formula; symmetry; system; theory; remark; result
amorphous In-Ga oxide (In:Ga = 1:2); -; O atom (bonded to 3 Ga at 1.87 to 1.98 Å), defect-free, quenched sample 6; r2SCAN with semicore states; "such values missed their lab check; a learned potential made the glass"; ¹⁷O QCC (C_Q) 5.11 MHz
transition state for diffusion of F into the Mo/Si-terminated tetragonal MoSi2(110) surface; -; 1.9 fluorine atoms per square nanometre, between its most stable site on the surface and its most stable site 2.15 to 4.3 Å down; rev-vdW-DF2; the saddle leads to a state with a displaced host atom; "largest shift in a host atom's position 1.13 Å; elastic energy of the host crystal 2.60 eV"
IrCl3* → IrCl2* + Cl* on Ir(111) precovered with 15.5 Zn/nm²; -; lateral cell area: 1.03 nm²; optB88-vdW//rev-vdW-DF2; the same calculation in rev-vdW-DF2 missed its lab check on clean surfaces' barriers; "transition-state level on the energy profile, with the gas-phase reactant as zero -3.65 eV; TS energy shift, covered minus clean surface, gas-referenced 0.56 eV"
baddeleyite-type hafnium oxide; -; Se_O, charge +3, spin 1/2, on the O site with 3 Hf at a mean 2.08 Å, about C1 symmetry, nucleus: Se with 2 O at 1.93 to 1.98 Å and 3 Hf at 2.55 to 2.83 Å, part of the defect and with the most spin; r2SCAN on HSE06 geometries; this charge is never the stable one; Voronoi atomic spin population ρ 0.448 electrons
wurtzite Al0.75Y0.25N(0001) film sandwiched between Zr-terminated ZrN(111) electrodes under short-circuit conditions; -; interface with P oriented into the electrode, 8 cation planes in the film, ordered zigzag chains of minority cations, film's in-plane lattice imposed on NaCl-type ZrN, abrupt monodomain model; r2SCAN+rVV10; not checked against measurements; "surface density of contacts between the film's N and the electrode's Zr 2.7 per nm²; min. contact length (film N to electrode Zr) 2.48 Å; average N(film)–Zr(electrode) contact distance 2.48 Å; surface density of contacts between the film's Al and the electrode's Zr 24.2 per nm²; min. contact length (film Al to electrode Zr) 2.98 Å; average Al(film)–Zr(electrode) contact distance 3.11 Å"
SiH2F2(a) → SiH2F(a) + F(a) on the Rh(100) facet; -; -; rev-vdW-DF2; "this method missed its lab check; the path may rise further; it probably has a faster way to split; only an estimate, as no saddle converged; a reactant or product has no intact minimum; further bonds break past the saddle"; transition-state level on the energy profile, with the gas-phase reactant as zero -0.20 eV
Ga-Zn-O in the amorphous phase (Ga:Zn at. ratio 1:1); -; Zn atom (bonded to 4 O at 1.92 to 2.03 Å), defect-free, melt-quenched sample 6; LAK on r2SCAN geometries; "such values missed their lab check; a learned potential made the glass"; ⁶⁷Zn quadrupolar coupling constant C_Q 24.9 MHz
(2×1)-reconstructed Si(100) surface with each dimer atom capped by a single H; -; "band of the C-H stretch of CH2 bonded to C and N (the 2nd highest in wavenumber of 4 such; 3 modes per cell) at the reacting site after the step Si-H* + Hf(NEt2)4 → Si-Hf(NEt2)3* + HNEt2, A_cell = 1.2 nm²"; r2SCAN+rVV10; "not checked against measurements; the product may have lower forms"; IR intensity per cell from the dynamic dipole normal to the surface 38 km/mol
cubic yttrium oxide; -; Co_Y, charge +2, spin 3, on the Y site with 6 O at a mean 2.28 Å, about C1 symmetry, nucleus: O with 1 Co at 1.85 Å and 3 Y at 2.47 to 2.59 Å, 1.85 Å from the atom with the most spin; HSE06; a lower, rearranged state exists; "¹⁷O A_iso -12.4 MHz; ¹⁷O anisotropic hfi parameter (A∥ − a)/2 -2.10 MHz; ¹⁷O C_Q -3.25 MHz; quadrupole asymmetry parameter 0.58; Voronoi atomic spin population ρ 0.425 electrons; local s-channel spin population (PAW-sphere projection) 0.012 electrons"
interstitial H near the interface of Al2O3 on As-terminated GaAs(001); -; 7.3 Å into the GaAs from interface 2, the lower As-terminated (001) face of GaAs against Al2O3, bonded to 1 As + 1 Ga at charge +1, bonded to 1 Ga at charge -1, Fermi level at the VBM of GaAs, against H2 molecules; HISS; "one site in one model; its depth differs with its charge; not checked against measurements"; defect formation energy in charge state -1 2.71 eV
isolated Au(ads) at step B (triangular microfacet) of Pd(111); -; -; transition-state theory on RPBE with PBEsol's prefactor; "the same calculation in r2SCAN+rVV10 missed its lab check on barriers; the slab's magnetism may be an artefact; only a scale, as the barrier is under 3 kT"; "rate constant k(250 °C) per path for terrace hops 1.3e+11 s⁻¹; rate constant k(400 °C) per path for terrace hops 2.1e+11 s⁻¹"
pseudomorphic Al0.25Ga0.75N layer on a GaN(0001) substrate; -; "N atom (bonded to 4 Ga at 1.91 to 1.97 Å; 2.6 Å from the defect's centre; 1.6 Å into the GaN from the interface at the Ga face (0001) of GaN) at an N vacancy with added F (charge 0; 2.2 Å into the GaN from the interface at the Ga face (0001) of GaN) in a stack"; HSE06 ΔSCF; "atoms' shifts narrowly missed their lab check; one small model of the interface; the alloy is an ordered stand-in"; ΔE_B(N 1s) relative to the same atom in the defect-free system 0.00 eV
amorphous Ga-Zn oxide (Ga:Zn = 2:1); -; "Ga atom (bonded to 4 O; 2.75 Å from the defect) at interstitial H (charge +1; as a hydroxyl; nearest metals Ga at 2.5 Å, Ga at 2.6 Å, Ga at 2.7 Å, Zn at 2.9 Å and Ga at 2.9 Å)"; LAK on r2SCAN geometries; "such values missed their lab check; a learned potential made the glass; includes a lasting rearrangement of the glass"; ⁷¹Ga quadrupolar coupling constant C_Q 7.4 MHz
otherwise clean GaAs(110) surface; -; "reaction AsH2* + H* → AsH* + H2(g) (elimination from an adsorbed fragment; the group's H leaves with the other site's H, and its As atom bonds to that site) at two bonded surface atoms (Ga-AsH2 and As-H), lateral cell area of 1.35 nm²"; HSE06-D3(BJ)//r2SCAN+rVV10; not checked against measurements; energy change of reaction, final state = separated products 0.72 eV
PtF2(a) → PtF(a) + F(a) on the Pt(111) facet; -; -; optB88-vdW//rev-vdW-DF2; the same calculation in rev-vdW-DF2 missed its lab check; forward barrier E_a,fwd, referenced to the adsorbed reactant 0.30 eV
α-cristobalite SiO2(101) with 4.9 single silanols per nm²; -; "O atom (in C5H5FeO3; bonded to O and C; one of 2 alike) of the adsorbed product of the step O-Fe(C5H5)* + O3 → O-Fe(C5H5O3)* (earlier: FeCp2 binds at O-H and loses Cp as CpH), coverage 0.61 per nm²"; r2SCAN ΔSCF on r2SCAN+rVV10 geometries; "its lab check passed, but had no case like this; the product may have lower forms"; initial-state contribution to the O 1s core-level shift relative to the substrate peak 1.60 eV
PH3 on AlN(10-10) with full OH coverage of the top Al atoms and full H coverage of the top N atoms (one per atom); -; 1.08 intact molecules per nm²; r2SCAN+rVV10; the surface is metastable, as it has a lower form; "shortest nonbonded P···H distance between adsorbate P and surface H 2.77 Å; largest Δd(P-H) on adsorption -0.003 Å"
h-boron nitride; P63/mmc, hexagonal; (Mg_B–O_N) defect complex, at the measured lattice, charge -1, spin 1/2, about Cs symmetry, nucleus: B with 3 N at 1.48 to 1.51 Å, with the most spin; r2SCAN on HSE06 geometries; in a test radical the isotropic part was over 25% off the all-electron value; "isotropic component of the boron-11 hyperfine interaction 106 MHz; axial part b of the boron-11 hyperfine tensor (where A∥ = a + 2b) 26.9 MHz"
a rearranged form of fluorinated wurtzite ZnO(10-10), with F, after adsorbing 4.5 HF per nm²; -; 1.34 nm² cell; r2SCAN+rVV10; a rebuilt layer, which a real surface needn't reach; total number of ruptured back bonds in the cell 22
one F atom replacing one O atom in amorphous In-Zn oxide (In:Zn atomic ratio 1:2); -; in place of an O atom that was bonded to two Zn (1.95, 1.98 Å) and two In (2.17, 2.28 Å); HSE06; "a learned potential made the glass; not checked against measurements; one site in one model; may include the glass's own relaxation"; Fermi level, counted upwards from the conduction band minimum, at which the ion takes two electrons and parts into a neutral O vacancy and a distant ion (charge +1) 0.93 eV
OH⁻-induced splitting of Ti(OH)3-OTi(OH)3 (TiO2 model cluster) at its Ti–O bond under aqueous conditions; -; 1 M etchant, +2 explicit H2O, hydrolytic cleavage; LC-ωPBE-D3(BJ)/SMD//B3LYP-D4; "this method missed its lab check; the metal has fewer neighbors than in many solids, so may react far more easily than its film; the metal may hold too few waters; ωB97M-V's barriers on metals are below measured ones; forms with a further bridge, which can be much lower, were left out"; "ΔG‡ at 25 °C (maximum rise in G from the reactants or any prior minimum) 36.1 kJ/mol; log10 of the pseudo-first-order Eyring rate constant per bond in s⁻¹ at 25 °C and 1 mol/L etchant 6.5"
amorphous In-Ga-Zn oxide (In:Ga:Zn = 2:1:1); -; "O atom (bonded to 3 In and 1 Ga; 2.57 Å from the defect) at an O vacancy holding two H (charge 0; as two H on metals; the missing O was bonded to 3 In; nearest metals In at 1.9 Å, In at 2.1 Å, In at 2.3 Å, In at 3.1 Å and Ga at 3.4 Å)"; r2SCAN; "such values missed their lab check; a learned potential made the glass"; "¹⁷O QCC (C_Q) 2.02 MHz; η (EFG) 0.34"
InN(0001) surface with hydrogen adatoms; -; "reaction H2O(g) + H* → OH* + H2(g) (exchange with a surface group; the molecule's H atom bonds to the surface group's H atom, and the rest of the molecule stays on the surface) at a surface In atom, three-quarters of the surface atoms H-terminated, A = 1.30 nm² per cell"; rev-vdW-DF2//r2SCAN+rVV10; not checked against measurements; "barrier height referenced to the adsorbed state 0.62 eV; transition-state energy relative to the separated reactants -0.34 eV; reverse barrier from the adsorbed products 0.25 eV"
the aqueous oxidation of the Si-Ge bond of SiH-Ge at a corner of a ten-atom cage cut from silicon and capped with H, as on a (111) face, with Si elsewhere (a cluster model of SiGe) by peracetic acid; -; 3 further explicit waters, etchant at 1 mol/L, one-step oxidation; ωB97M-V/SMD//B3LYP-D4; this method missed its lab check; "electronic energy of the entrance-channel complex relative to the separated-reactant asymptote -33.8 kJ/mol; electronic energy of the transition state relative to the separated reactants (Si-O forms, Ge-O forms, Si-Ge breaks, O-O breaks and H transfer) 65.9 kJ/mol; electronic energy of the exit-channel complex relative to the separated-reactant asymptote -438.0 kJ/mol"